Simulation summary

formula; symmetry; case; functional; result
W2Mo; I4/mmm; (001) surface, 9.4 Å film; r²SCAN; "average nearest-neighbour interatomic distance 2.654 Å; slab thickness d between the centres of the outermost atoms 7.549 Å; minimum distance between any two atoms 2.623 Å"
(1 1 0)-oriented ZnCoHfSc surface; P4mm; 9.0 Å film; r²SCAN; "average nearest-neighbour interatomic distance 2.666 Å; slab thickness d between the centres of the outermost atoms 7.045 Å; minimum distance between any two atoms 2.508 Å"
diiron carbide; -; (010) slab, about 10 Å thick, with Mn for the outermost Fe; PBEsol; "average nearest-neighbour interatomic distance 1.891 Å; vertical distance between the top and bottom atoms 9.032 Å; distance from a substituted site to the nearest host atom in the film 2.023 Å"
(1 1 0)-oriented Cu2Pt3Co surface; Pmm2; 4.3 Å film; PBEsol; "average nearest-neighbour interatomic distance 2.528 Å; slab thickness d between the centres of the outermost atoms 2.307 Å; minimum distance between any two atoms 2.356 Å"
Sc4HfN4; R-3m; (10-11) surface, 5.5 Å film; PBEsol; "average nearest-neighbour interatomic distance 2.066 Å; slab thickness d between the centres of the outermost atoms 4.618 Å; minimum distance between any two atoms 2.014 Å"
(1 0 0)-oriented YCaSe2F surface; P4/nmm; 7.9 Å film; r²SCAN; "average nearest-neighbour interatomic distance 2.519 Å; slab thickness d between the centres of the outermost atoms 6.681 Å; minimum distance between any two atoms 2.183 Å"
(10-11)-oriented Co6NbTa6 surface; R-3m; 4.2 Å film; PBEsol; "average nearest-neighbour interatomic distance 2.440 Å; slab thickness d between the centres of the outermost atoms 3.435 Å; minimum distance between any two atoms 2.361 Å"
(1 0 0)-oriented bismuth fluoride surface; Pnma; 9.8 Å film; HSE06; "average nearest-neighbour interatomic distance 2.137 Å; slab thickness d between the centres of the outermost atoms 9.050 Å; minimum distance between any two atoms 2.041 Å"
(1 1 0)-oriented Sn2ZnAg6 surface; Immm; 11.4 Å film; r²SCAN; "average nearest-neighbour interatomic distance 2.732 Å; slab thickness d between the centres of the outermost atoms 9.200 Å; minimum distance between any two atoms 2.677 Å"
(10-10)-oriented Ga4Pt2RhBa surface; R-3m; 3.7 Å film; r²SCAN; "average nearest-neighbour interatomic distance 2.558 Å; slab thickness d between the centres of the outermost atoms 5.730 Å; minimum distance between any two atoms 2.318 Å"
(11-20)-oriented MgKSbCl6 surface; P312; 6.7 Å film; HSE06; "average nearest-neighbour interatomic distance 2.447 Å; slab thickness d between the centres of the outermost atoms 5.389 Å; minimum distance between any two atoms 2.275 Å"
LaAlSi2; P-3m1; (11-20) surface, 8.3 Å film; r²SCAN; "average nearest-neighbour interatomic distance 2.595 Å; slab thickness d between the centres of the outermost atoms 6.570 Å; minimum distance between any two atoms 2.374 Å"